Computed values

We ran PBE on a carbon-on-nitrogen substitution (4-fold site) in magnesium silicon nitride (space group P3m1) (substituted fraction x = 1/18) and found that its net spin magnetic moment per cell is 1 μB and its largest single-site spin moment (m_max) is 0.316 μB.

We ran PBE0 on Sc substituting for Ti in SrTiO3 (space group P4mm) (25% Sc) (remark: doubtful) and found that its net spin magnetic moment per cell is 0.250 μB and its largest single-site spin moment (m_max) is 0.028 μB.

We ran PBEsol on neutral antisite gold on the selenium sublattice in RbAuSe (rubidium gold selenide) (space group Cmcm) (24-atom simulation cell, +1.6% equibiaxial strain parallel to (100)) (remark: doubtful) and found that its net spin magnetic moment per cell is 0.999 μB.

When a neutral nitrogen-site vacancy (next to 1 Ge and 2 Si) in ordered Ge0.5Si2.5N4 (space group I-4) (cell size N_atoms = 28) is calculated with LDA, the net spin magnetic moment per cell is 0.999 μB and the largest single-site spin moment (m_max) is 0.065 μB.